Computed values

[PBE0-D3(BJ) on r²SCAN+rVV10 geometries] a-SiCN:H with 39 at.% H (modeled as Si36N22C28H54), reaction Si-N + HBr → Si-Br + H-N of one molecule with one Si-N bond, one representative bond, length 1.77 Å, reacting Si center with 3 N and 1 C neighbors, departing N with 3 Si at 118° and 122° relative to the bond (remark: the glass is a bond-switching model; the molecule is no longer intact at the start): calculated supercell band gap at Γ with the unreacted molecule nearby = 5.42 eV
[PBE0-D3(BJ) on r²SCAN+rVV10 geometries] PSG with a 1:8 P:Si atomic ratio (modeled as Si32P4O74), reaction Si-O + H2 → Si-H + H-O of one molecule with one Si-O bond, single 1.63 Å bond picked for low TS energy, attacked Si 4-fold coordinated by O, leaving O 2-fold coordinated by Si, bond angle at that O 132° (remark: the glass is a bond-switching model): calculated Γ-point band gap of the cell before the molecule is introduced = 7.85 eV, calculated supercell band gap at Γ with the unreacted molecule nearby = 7.91 eV, calculated supercell bandgap at the Γ point in the transition state = 7.95 eV, calculated Γ-point band gap of the product supercell = 7.92 eV
[PBE0-D3(BJ) on r²SCAN+rVV10 geometries] amorphous Si2N2O, reaction Si-N + HF → Si-F + H-N of one molecule with one Si-N bond, at one 1.73 Å bond picked for a low transition state, with the attacked Si bonded to 3 O and 1 N, and the leaving N to 3 Si at angles of 116° and 123° to the bond (remark: a learned potential made the glass; the attacked bond doesn't fully break): calculated Γ-point band gap of the product supercell = 5.33 eV
[PBE0-D3(BJ) on r²SCAN+rVV10 geometries] amorphous Y2Si2O7, reaction Si-O + H2O → Si-OH + H-O of one molecule with one Si-O bond, at one 1.66 Å bond picked as typical, with the attacked Si bonded to 4 O, and the leaving O to 1 Si and 2 Y at angles of 99° and 126° to the bond (remark: a learned potential made the glass; a higher saddle may lie on the way): calculated supercell bandgap at the Γ point in the transition state = 6.68 eV
[PBE0-D3(BJ) on r²SCAN+rVV10 geometries] organosilicate glass (SiCOH) with 25% of the bridging O atoms replaced by CH2 (Si32C16O48H32 supercell), reaction Si-O + NH3 → Si-NH2 + H-O of one molecule with one Si-O bond, for one representative 1.64 Å Si–O bond, attacked Si coordinated by 2 O and 2 C, leaving O by 2 Si, Si–O–Si angle 131° (remark: the glass is a bond-switching model): calculated Γ-point band gap of the cell before the molecule is introduced = 7.01 eV, calculated supercell band gap at Γ with the unreacted molecule nearby = 7.04 eV, calculated supercell bandgap at the Γ point in the transition state = 6.51 eV, calculated Γ-point band gap of the product supercell = 6.39 eV
[PBE0-D3(BJ) on r²SCAN+rVV10 geometries] amorphous Zn2SiO4, reaction Si-O + HF → Si-F + H-O of one molecule with one Si-O bond, at one 1.64 Å bond picked for a low transition state, with the attacked Si bonded to 4 O, and the leaving O to 1 Si and 2 Zn at angles of 108° and 125° to the bond (remark: a learned potential made the glass; the molecule is no longer intact at the start): calculated supercell band gap at Γ with the unreacted molecule nearby = 4.83 eV
[PBE0-D3(BJ) on r²SCAN+rVV10 geometries] amorphous Al2O3, reaction Al-O + CH3OH → Al-OCH3 + H-O of one molecule with one Al-O bond, at one 2.08 Å bond picked for a low transition state, with the attacked Al bonded to 5 O, and the leaving O to 3 Al at angles of 88° and 125° to the bond (remark: a learned potential made the glass; the attacked bond doesn't fully break): calculated Γ-point band gap of the product supercell = 6.28 eV
[PBE0-D3(BJ) on r²SCAN+rVV10 geometries] vitreous InGaZnO4, reaction Ga-O + HF → Ga-F + H-O of one molecule with one Ga-O bond, local geometry of one bond selected for a low transition state: length 1.84 Å, Ga–O–Ga angles involving it 114° and 152°, 4 O nearest neighbours at the attacked Ga, 3 Ga at the leaving O (remark: a learned potential made the glass): calculated Γ-point band gap of the cell before the molecule is introduced = 3.34 eV